DFT results

| Crystal | Case | Theory | Remark | Result |
|---|---|---|---|---|
| monoclinic hafnium dioxide | (C_O–Mg_Hf) defect complex, charge -2, on the O site with 3 Hf at 2.04 to 2.14 Å, atom: Mg with 6 O at 2.02 to 2.30 Å, part of the defect | HSE06 ΔSCF on r2SCAN geometries | such values missed their lab check, which had only other elements; the frozen core may make Mg's shifts 10 to 20% too large | Mg 2p core-level binding energy shift relative to substitutional Mg on the Hf site in charge state -2 0.19 eV |
| sapphire (aluminium oxide) | (Hf_Al–Mg_Al) defect complex, charge 0, atom: Mg with 6 O at 1.90 to 2.14 Å, part of the defect | HSE06 ΔSCF on r2SCAN geometries | such values missed their lab check, which had only other elements; the frozen core may make Mg's shifts 10 to 20% too large | Mg 2p core-level binding energy shift relative to substitutional Mg on the Al site in charge state -1 0.58 eV |
| rock-salt magnesia | (Na_Mg–V_O) defect complex, charge -1, atom: Mg with 5 O at 2.12 Å, 2.1 Å from the defect | PBEsol ΔSCF on r2SCAN geometries | such values missed their lab check, which had only other elements; the frozen core may make Mg's shifts 10 to 20% too large | ΔBE(Mg 2p) vs. defect-free bulk -0.74 eV |
| bixbyite indium sesquioxide | (Mg_In–Sn_In) defect complex, charge 0, on the In site with 6 O at 2.13 to 2.23 Å and the In site with 6 O at 2.18 Å, atom: Mg with 6 O at 2.07 to 2.30 Å, part of the defect | r2SCAN ΔSCF | such values missed their lab check, which had only other elements; the frozen core may make Mg's shifts 10 to 20% too large | Mg 2p core-level binding energy shift relative to substitutional Mg on the In site in charge state -1 0.50 eV; initial-state contribution to the Mg 2p core-level shift relative to substitutional Mg on the In site in charge state -1 0.49 eV; final-state screening term in ΔE_B(Mg 2p) relative to Mg_In(q = -1) 0.01 eV |